compound  symmetry  case  method  remark  calculated widest gap near the Fermi level [eV]
hafnium tin oxide (HfSnO$_4$)  Pmmm, orthorhombic  neutral vacant Hf site (Va$_\text{Hf}$) (site 2 of 2), 24 atoms per supercell  DD-RSH-CAM  doubtful  2.530